Calculated properties

At the collision-limit rate theory on CCSD(T)//ωB97X-D3(BJ) level, the vapor-phase ligand metathesis of ZrF₄ with AlH(CH₃)₂ giving ZrHF₃ and Al(CH₃)₂F (remark: not checked against measurements; no saddle was found, and the real rate may be far lower; the pair may be trapped as a complex) shows an upper bound on log10 k_HPL at 100 °C (k in cm³/molecule/s) of -12.0, an upper bound on log10 k_HPL at 200 °C (k in cm³/molecule/s) of -11.3, an upper bound on log10 k_HPL at 300 °C (k in cm³/molecule/s) of -10.8 and an upper bound on log10 k_HPL at 400 °C (k in cm³/molecule/s) of -10.5.
At the collision-limit rate theory on CCSD(T)//ωB97X-D3(BJ) level, the vapor-phase ligand metathesis of In(CH₃)₃ with Al(C₂H₅)₃ giving In(C₂H₅)(CH₃)₂ and Al(C₂H₅)₂(CH₃) (remark: not checked against measurements; no saddle was found, and the real rate may be far lower) shows an upper bound on log10 k_HPL at 100 °C (k in cm³/molecule/s) of -9.6, an upper bound on log10 k_HPL at 200 °C (k in cm³/molecule/s) of -9.5, an upper bound on log10 k_HPL at 300 °C (k in cm³/molecule/s) of -9.5 and an upper bound on log10 k_HPL at 400 °C (k in cm³/molecule/s) of -9.5.
At the collision-limit rate theory on PBE0-D3(BJ)//ωB97X-D3(BJ) level, the vapor-phase ligand metathesis of ScCl₃ with Si₂H₆ giving ScHCl₂ and SiH₃SiH₂Cl (remark: not checked against measurements; no saddle was found, and the real rate may be far lower) shows an upper bound on log10 k_HPL at 100 °C (k in cm³/molecule/s) of -27.2, an upper bound on log10 k_HPL at 200 °C (k in cm³/molecule/s) of -23.1, an upper bound on log10 k_HPL at 300 °C (k in cm³/molecule/s) of -20.4 and an upper bound on log10 k_HPL at 400 °C (k in cm³/molecule/s) of -18.4.
At the collision-limit rate theory on CCSD(T)//ωB97X-D3(BJ) level, the gas-phase protolysis CuCl + (CH3)2NNH2 → Cu(CH3N(CH3)NH) + HCl (remark: the same calculation in ωB97M-V missed its lab check on rates; no saddle was found, and the real rate may be far lower; the pair may be trapped as a complex) shows an upper bound on log10 k_HPL at 100 °C (k in cm³/molecule/s) of -24.6, an upper bound on log10 k_HPL at 200 °C (k in cm³/molecule/s) of -21.4, an upper bound on log10 k_HPL at 300 °C (k in cm³/molecule/s) of -19.4 and an upper bound on log10 k_HPL at 400 °C (k in cm³/molecule/s) of -17.9.
At the collision theory for hard spheres 5 Å across level, the insertion channel of the gas-phase SiF₂ + MoCl₄ reaction leading to Mo(SiClF₂)Cl₃ (remark: not checked against measurements; no saddle was found, and the real rate may be far lower; may be far slower at low pressure) shows an upper bound on log10 k_HPL at 100 °C (k in cm³/molecule/s) of -9.5, an upper bound on log10 k_HPL at 200 °C (k in cm³/molecule/s) of -9.5, an upper bound on log10 k_HPL at 300 °C (k in cm³/molecule/s) of -9.4 and an upper bound on log10 k_HPL at 400 °C (k in cm³/molecule/s) of -9.4.
According to collision-limit rate theory on ωB97M-V//ωB97X-D3(BJ), the gas-phase protolysis CuI + N2H4 → Cu(NH2NH) + HI (remark: this method missed its lab check on rates; no saddle was found, and the real rate may be far lower; the pair may be trapped as a complex) has an upper bound on log10 k_HPL at 100 °C (k in cm³/molecule/s) of -35.7, an upper bound on log10 k_HPL at 200 °C (k in cm³/molecule/s) of -30.1, an upper bound on log10 k_HPL at 300 °C (k in cm³/molecule/s) of -26.3 and an upper bound on log10 k_HPL at 400 °C (k in cm³/molecule/s) of -23.7.
According to collision-limit rate theory on PW6B95-D3(BJ)//ωB97X-D3(BJ), the vapor-phase ligand metathesis of TiF₄ with BH₃ giving TiHF₃ and BH₂F (remark: not checked against measurements; no saddle was found, and the real rate may be far lower) has an upper bound on log10 k_HPL at 100 °C (k in cm³/molecule/s) of -13.8, an upper bound on log10 k_HPL at 200 °C (k in cm³/molecule/s) of -12.6, an upper bound on log10 k_HPL at 300 °C (k in cm³/molecule/s) of -11.7 and an upper bound on log10 k_HPL at 400 °C (k in cm³/molecule/s) of -11.1.
At the collision theory for hard spheres 5 Å across level, the gas-phase oxidative addition RhCp(CO) + SiH2Cl2 → RhH(SiHCl2)Cp(CO) (remark: not checked against measurements; no saddle was found, and the real rate may be far lower; may be far slower at low pressure) shows an upper bound on log10 k_HPL at 100 °C (k in cm³/molecule/s) of -9.6, an upper bound on log10 k_HPL at 200 °C (k in cm³/molecule/s) of -9.5, an upper bound on log10 k_HPL at 300 °C (k in cm³/molecule/s) of -9.5 and an upper bound on log10 k_HPL at 400 °C (k in cm³/molecule/s) of -9.4.
According to collision-limit rate theory on ωB97M-V//ωB97X-D3(BJ), the vapor-phase ligand metathesis of ScBr₃ with Al(CH₃)₃ giving Sc(CH₃)Br₂ and Al(CH₃)₂Br (remark: not checked against measurements; no saddle was found, and the real rate may be far lower; the pair may be trapped as a complex) has an upper bound on log10 k_HPL at 100 °C (k in cm³/molecule/s) of -13.9, an upper bound on log10 k_HPL at 200 °C (k in cm³/molecule/s) of -12.6, an upper bound on log10 k_HPL at 300 °C (k in cm³/molecule/s) of -11.7 and an upper bound on log10 k_HPL at 400 °C (k in cm³/molecule/s) of -11.1.
According to collision-limit rate theory on ωB97M-V//ωB97X-D3(BJ), the vapor-phase ligand metathesis of TiI₄ with BH₃ giving TiHI₃ and BH₂I (remark: not checked against measurements; no saddle was found, and the real rate may be far lower) has an upper bound on log10 k_HPL at 100 °C (k in cm³/molecule/s) of -19.1, an upper bound on log10 k_HPL at 200 °C (k in cm³/molecule/s) of -16.5, an upper bound on log10 k_HPL at 300 °C (k in cm³/molecule/s) of -14.8 and an upper bound on log10 k_HPL at 400 °C (k in cm³/molecule/s) of -13.6.
At the collision-limit rate theory on PW6B95-D3(BJ)//ωB97X-D3(BJ) level, the gas-phase ligand exchange ZrCl4 + BH3 → ZrHCl3 + BH2Cl (remark: not checked against measurements; no saddle was found, and the real rate may be far lower) shows an upper bound on log10 k_HPL at 100 °C (k in cm³/molecule/s) of -21.9, an upper bound on log10 k_HPL at 200 °C (k in cm³/molecule/s) of -18.8, an upper bound on log10 k_HPL at 300 °C (k in cm³/molecule/s) of -16.9 and an upper bound on log10 k_HPL at 400 °C (k in cm³/molecule/s) of -15.5.
At the collision-limit rate theory on r²SCAN-D4//ωB97X-D3(BJ) level, the gas-phase ligand exchange TiF4 + Al(CH3)2Cl → TiClF3 + Al(CH3)2F (remark: not checked against measurements; no saddle was found, and the real rate may be far lower) shows an upper bound on log10 k_HPL at 100 °C (k in cm³/molecule/s) of -9.7, an upper bound on log10 k_HPL at 200 °C (k in cm³/molecule/s) of -9.6, an upper bound on log10 k_HPL at 300 °C (k in cm³/molecule/s) of -9.6 and an upper bound on log10 k_HPL at 400 °C (k in cm³/molecule/s) of -9.5.
At the collision-limit rate theory on CCSD(T)//ωB97X-D3(BJ) level, the vapor-phase ligand metathesis of HfCl₄ with AlI₃ giving HfCl₃I and AlClI₂ (remark: not checked against measurements; no saddle was found, and the real rate may be far lower) shows an upper bound on log10 k_HPL at 100 °C (k in cm³/molecule/s) of -9.9, an upper bound on log10 k_HPL at 200 °C (k in cm³/molecule/s) of -9.8, an upper bound on log10 k_HPL at 300 °C (k in cm³/molecule/s) of -9.8 and an upper bound on log10 k_HPL at 400 °C (k in cm³/molecule/s) of -9.7.
At the collision theory for hard spheres 5 Å across level, gas-phase SiH₄ activation by IrH(CO)₃ through oxidative addition to yield IrH₂(SiH₃)(CO)₃ (remark: not checked against measurements; no saddle was found, and the real rate may be far lower; may be far slower at low pressure) shows an upper bound on log10 k_HPL at 100 °C (k in cm³/molecule/s) of -9.4, an upper bound on log10 k_HPL at 200 °C (k in cm³/molecule/s) of -9.3, an upper bound on log10 k_HPL at 300 °C (k in cm³/molecule/s) of -9.3 and an upper bound on log10 k_HPL at 400 °C (k in cm³/molecule/s) of -9.3.
At the collision-limit rate theory on CCSD(T)//ωB97X-D3(BJ) level, the gas-phase protolysis CuCl + N2H4 → Cu(NH2NH) + HCl (remark: the same calculation in ωB97M-V missed its lab check on rates; no saddle was found, and the real rate may be far lower; the pair may be trapped as a complex) shows an upper bound on log10 k_HPL at 100 °C (k in cm³/molecule/s) of -28.7, an upper bound on log10 k_HPL at 200 °C (k in cm³/molecule/s) of -24.5, an upper bound on log10 k_HPL at 300 °C (k in cm³/molecule/s) of -21.7 and an upper bound on log10 k_HPL at 400 °C (k in cm³/molecule/s) of -19.7.
According to collision-limit rate theory on CCSD(T)//ωB97X-D3(BJ), PtCl₂(CO)₂ + HN(CH₃)₂ → Pt(N(CH₃)₂)Cl(CO)₂ + HCl (protonolysis, gas phase) (remark: the same calculation in ωB97M-V missed its lab check on rates; no saddle was found, and the real rate may be far lower) has an upper bound on log10 k_HPL at 100 °C (k in cm³/molecule/s) of -20.8, an upper bound on log10 k_HPL at 200 °C (k in cm³/molecule/s) of -18.7, an upper bound on log10 k_HPL at 300 °C (k in cm³/molecule/s) of -17.2 and an upper bound on log10 k_HPL at 400 °C (k in cm³/molecule/s) of -16.2.
According to collision-limit rate theory on ωB97M-V//ωB97X-D3(BJ), the gas-phase ligand exchange MoBr4 + Al(CH3)2Cl → MoBr3Cl + Al(CH3)2Br (remark: not checked against measurements; no saddle was found, and the real rate may be far lower) has an upper bound on log10 k_HPL at 100 °C (k in cm³/molecule/s) of -10.1, an upper bound on log10 k_HPL at 200 °C (k in cm³/molecule/s) of -9.9, an upper bound on log10 k_HPL at 300 °C (k in cm³/molecule/s) of -9.8 and an upper bound on log10 k_HPL at 400 °C (k in cm³/molecule/s) of -9.7.
At the collision-limit rate theory on PBE0-D3(BJ)//ωB97X-D3(BJ) level, the protolytic elimination of HBr from ScBr₃ + CH₃OH to form Sc(CH₃O)Br₂ in the gas phase (remark: the same calculation in ωB97M-V missed its lab check on rates; no saddle was found, and the real rate may be far lower; the pair may be trapped as a complex) shows an upper bound on log10 k_HPL at 100 °C (k in cm³/molecule/s) of -11.1, an upper bound on log10 k_HPL at 200 °C (k in cm³/molecule/s) of -10.7, an upper bound on log10 k_HPL at 300 °C (k in cm³/molecule/s) of -10.5 and an upper bound on log10 k_HPL at 400 °C (k in cm³/molecule/s) of -10.3.
At the collision-limit rate theory on PBE0-D3(BJ)//ωB97X-D3(BJ) level, the vapor-phase ligand metathesis of TiCl₄ with BH₃ giving TiHCl₃ and BH₂Cl (remark: not checked against measurements; no saddle was found, and the real rate may be far lower) shows an upper bound on log10 k_HPL at 100 °C (k in cm³/molecule/s) of -17.9, an upper bound on log10 k_HPL at 200 °C (k in cm³/molecule/s) of -15.7, an upper bound on log10 k_HPL at 300 °C (k in cm³/molecule/s) of -14.3 and an upper bound on log10 k_HPL at 400 °C (k in cm³/molecule/s) of -13.3.
According to collision-limit rate theory on PBE0-D3(BJ)//ωB97X-D3(BJ), gas-phase SiH₂Cl₂ activation by Co(CO)₃ through oxidative addition to yield CoH(SiHCl₂)(CO)₃ (remark: the same calculation in ωB97M-V missed its lab check on rates; no saddle was found, and the real rate may be far lower; may be far slower at low pressure; a second search found a slower path, over a saddle; the bond is only partly broken in the product) has an upper bound on log10 k_HPL at 100 °C (k in cm³/molecule/s) of -9.5, an upper bound on log10 k_HPL at 200 °C (k in cm³/molecule/s) of -9.5, an upper bound on log10 k_HPL at 300 °C (k in cm³/molecule/s) of -9.5 and an upper bound on log10 k_HPL at 400 °C (k in cm³/molecule/s) of -9.8.
At the collision-limit rate theory on ωB97M-V//ωB97X-D3(BJ) level, the vapor-phase ligand metathesis of AlCl₃ with BH₃ giving AlHCl₂ and BH₂Cl (remark: not checked against measurements; no saddle was found, and the real rate may be far lower) shows an upper bound on log10 k_HPL at 100 °C (k in cm³/molecule/s) of -14.6, an upper bound on log10 k_HPL at 200 °C (k in cm³/molecule/s) of -13.3, an upper bound on log10 k_HPL at 300 °C (k in cm³/molecule/s) of -12.3 and an upper bound on log10 k_HPL at 400 °C (k in cm³/molecule/s) of -11.7.
At the collision theory for hard spheres 5 Å across level, the gas-phase oxidative addition RhCp + HCl → RhHCpCl (remark: not checked against measurements; no saddle was found, and the real rate may be far lower; needs a change of spin, so may be far slower; may be far slower at low pressure) shows an upper bound on log10(k∞/cm³ molecule⁻¹ s⁻¹) on the singlet surface at 100 °C of -9.4, an upper bound on log10(k∞/cm³ molecule⁻¹ s⁻¹) on the singlet surface at 200 °C of -9.3, an upper bound on log10(k∞/cm³ molecule⁻¹ s⁻¹) on the singlet surface at 300 °C of -9.3 and an upper bound on log10(k∞/cm³ molecule⁻¹ s⁻¹) on the singlet surface at 400 °C of -9.3.
According to collision-limit rate theory on CCSD(T)//ωB97X-D3(BJ), the protolytic elimination of HCl from CoCl₂ + HI to form CoClI in the gas phase (remark: the same calculation in ωB97M-V missed its lab check on rates; no saddle was found, and the real rate may be far lower) has an upper bound on log10 k_HPL at 100 °C (k in cm³/molecule/s) of -9.6, an upper bound on log10 k_HPL at 200 °C (k in cm³/molecule/s) of -9.5, an upper bound on log10 k_HPL at 300 °C (k in cm³/molecule/s) of -9.5 and an upper bound on log10 k_HPL at 400 °C (k in cm³/molecule/s) of -9.4.
According to collision-limit rate theory on PW6B95-D3(BJ)//ωB97X-D3(BJ), the vapor-phase ligand metathesis of SnCl₂ with BH₃ giving SnHCl and BH₂Cl (remark: not checked against measurements; no saddle was found, and the real rate may be far lower) has an upper bound on log10 k_HPL at 100 °C (k in cm³/molecule/s) of -15.7, an upper bound on log10 k_HPL at 200 °C (k in cm³/molecule/s) of -14.2, an upper bound on log10 k_HPL at 300 °C (k in cm³/molecule/s) of -13.2 and an upper bound on log10 k_HPL at 400 °C (k in cm³/molecule/s) of -12.5.